Calculated properties

silver monoxide (321) in I4_1/a, tetragonal / r2SCAN (remark: may be polar) / surface energy γ: 0.92 J m⁻²
TaIrCa2O6 in P2_1/c, monoclinic, neutral vacancy on the O sublattice (V(O)) / r2SCAN / change in net magnetic moment per vacancy: 0.00 μ_B
GdCu11(BO4)(PO4)3 in Cm / r2SCAN (remark: the magnetic order is undecided) / magnetization M: 0.22 Bohr magnetons per atom
PdMgSm2O6 in P2_1/c, monoclinic / r2SCAN / volumetric mass density: 7.42 g/cm³ / decomposition energy (negative if stable): -32 meV/atom
HfCuCsSe3 in Cmcm, orthorhombic / r²SCAN+rVV10 / G-modulus: 27 GPa / E: 66 GPa
RhY8Se7 (401) in Cmmm, orthorhombic / r2SCAN / work function: 2.78 eV
NiCu4Zn in Pmma / r2SCAN / formation energy per atom: -0.07 eV atom⁻¹
LaAl(CN2)3 in R3c, (01-12) surface / r2SCAN / surface energy γ: 0.41 J m⁻²
ErB3C3 in P-62m, hexagonal / r²SCANh / mean atomic volume: 11.1 Å^3/atom
MgZn2Cl6 in C2/c / HSE06 / calculated bandgap: 5.52 eV
Sc3Ag4LuS8 in P3m1, trigonal / the study of doping limits (r²SCAN, against HSE06's band edges) / p-type pinning energy relative to the VBM: 0.79 eV / upper limit of the Fermi level under n-type doping, measured down from the CBM: 1.32 eV / lower of the two doping limits, each measured into the gap from its band edge: 0.79 eV
Cu2Ti5O12 in P21/c / r²SCAN+U+rVV10 / G-modulus: 93 GPa / E: 243 GPa
SrScS2 in R-3m / r2SCAN / volumetric mass density: 3.75 g/cm³ / decomposition energy (negative if stable): 89 meV/atom / cohesive energy (E_coh): 5.14 eV atom⁻¹ / DOS at the Fermi level: 0.45 per eV per atom
LaPtN in P42/mmc, (102) surface / r2SCAN / surface energy γ: 0.85 J m⁻²
TlZnInF6 in Pnma / HSE06 / calculated bandgap: 5.68 eV
Ac4PoTe5 in Pmc2_1, orthorhombic / r²SCAN+rVV10 / G-modulus: 24 GPa / E: 60 GPa